{"formula": "Sc3PbO", "sg": "Pm-3m, #221", "xc": "SevenNet-l3i5 (machine-learned potential)", "remark": "without LO-TO splitting", "ω_max(Γ) [cm^-1]": 292}
{"formula": "PbSnSSe", "sg": "Pmm2, #25", "xc": "r²SCAN", "me* [m0]": 0.22}
{"formula": "Ca6Mg2CN", "sg": "P4/mmm, #123", "case": "under an applied pressure of 1 GPa", "xc": "optPBE-vdW", "density of electronic states g(E) within roughly 0.2 eV on either side of the Fermi level [states/eV per atom]": 0.922}
{"formula": "Ruddlesden-Popper Ba4Zr3S10", "sg": "I4/mmm, #139", "case": "-1.5% [110] uniaxial strain", "xc": "HSE06", "theoretical energy gap [eV]": 1.2}